DFT results

HSE06 hybrid DFT predicts that C_O with added F near the a-SiO2/a-InGaZnO4 interface (4.0 Å into the amorphous InGaZnO4 from interface 1) (remark: one site in one model; shallow levels aren't counted; includes a wider rearrangement of the stack) has an only stable charge state within the gap of amorphous InGaZnO4 of 5 e.